Computed values

According to DFT (r2SCAN), I4/mmm Pt2Si(112) with one adsorbed C atom per cell (137 Å² surface cell) has a mean Pt-C bond length between added atoms and the substrate of 1.95 Å and a mean Si-C bond length between added atoms and the substrate of 1.82 Å.